Calculated properties

Q: What does PBE give for monoclinic ZrO2 (+2% biaxial strain in the (001) plane, other dimensions held) (remark: doubtful)?
A: The conduction-band effective mass is 1.55 m0.

Task: estimate the PBEsol result for GeSiN2O (Cm).
Answer: conduction-band effective mass 0.45 m0

Q: What does PBEsol give for a two-dimensional crystal of HfSn3Se6S2 (-1.5% biaxial strain in its plane) (remark: doubtful: the gap is so narrow that the bands may be inverted)?
A: The conduction-band effective mass is 0.43 m0.

Task: estimate the PBE+D3(BJ) result for Hf3ZrS8 (C2/m) (+3% uniaxial strain along [001]).
Answer: conduction-band effective mass 0.56 m0

Q: What does LDA give for Pb3Zn2S3Se2 (R3m)?
A: The conduction-band effective mass is 0.61 m0.

Q: What does PBEsol give for Sc2InGaSiO8 (Cm)?
A: The conduction-band effective mass is 0.47 m0.

Q: What does PBE give for ordered W0.5Mo0.5S0.5Se1.5 (P3m1) (+1.5% shear strain between [1-100] and [11-20]) (remark: doubtful)?
A: The conduction-band effective mass is 0.54 m0.

Q: What does non-SCC DFTB+LJ (tight binding) give for a two-dimensional crystal of MoS2 (-0.5% uniaxial strain along a shortest lattice vector)?
A: The conduction-band effective mass is 0.59 m0.